Computed values

| compound | system | method | shortest bond from adsorbate N to surface Al [Å] | largest change in N-H bond length on adsorption [Å] |
|---|---|---|---|---|
| NH3/NiAl(110), clean surface | molecular adsorption, coverage 1.08 nm⁻² | r2SCAN+rVV10 | 2.07 | 0.005 |